Computed values

Rh7As5Se11 (space group R3) by r²SCAN => E_f -0.58 eV per atom
AlSiP3 (space group No. 62) by r2SCAN+rVV10 => E_f -0.32 eV per atom